InSbTe3, ultrathin sheet, +2% uniaxial strain along a shortest lattice vector; PBEsol (remark: doubtful); ionization potential (IP) 4.86 eV